{"formula": "α-cristobalite SiO2(101) with 4.9 single silanols per nm²", "case": "reaction B-O-H* + HfCl4 → B-O-HfCl3* + HCl (next cycle's ligand exchange; following O-H* + BCl3 → O-BCl2* + HCl and then O-BCl2* + H2O → O-BCl(OH)* + HCl and then O-BCl(OH)* + H2O → O-B(OH)2* + HCl; the grafted B is bonded to one O of the surface), 1.63 nm² cell", "xc": "rev-vdW-DF2//r2SCAN+rVV10", "remark": "not checked against measurements", "adsorption energy before reaction (negative if bound) [eV]": -0.86, "reaction energy (from the separated reactants to the separated products) [eV]": -0.02, "reaction energy (from the separated reactants to the separated products, at the best site found) [eV]": -0.21, "reaction energy (from the separated reactants to the adsorbed products, before desorption) [eV]": -0.50, "desorption energy of the gaseous product [eV]": 0.48}
{"formula": "wurtzite ZnO", "sg": "P63mc", "case": "P on O's site, charge -1, no free-carrier scattering, 1e20 defects/cm³", "xc": "HSE06 (partly with r2SCAN force constants) + T-matrix and Boltzmann transport", "remark": "the same calculation in r2SCAN missed its lab check on dopants that give free carriers; the defect's scattering is probably a little low; the change in the bonds probably reaches beyond the atoms calculated", "lattice thermal conductivity at 300 K (perpendicular to c) [W/(m K)]": 37.0, "lattice thermal conductivity at 300 K (along c) [W/(m K)]": 38.6}
{"formula": "substrate-free ZrO₂ film 5 cation layers thick, cut parallel to the (1̄11) plane of the monoclinic P21/c crystal", "case": "H₂O adsorbed on both faces, 1 per 44 Å² on each", "xc": "r2SCAN+rVV10", "remark": "not checked against measurements", "mean cation Bader charge in cation layer 1 (counted from the surface, mean of both faces) [e]": 2.66, "mean cation Bader charge in cation layer 2 (counted from the surface, mean of both faces) [e]": 2.68, "mean cation Bader charge in cation layer 3 (counted from the surface, mean of both faces) [e]": 2.67}
{"formula": "Br⁻ + BBr dissociation channel of isolated BBr₂⁻", "xc": "ωB97M-V//ωB97X-D3(BJ)", "remark": "not checked against measurements", "dissociation energy at 0 K [eV]": 1.08}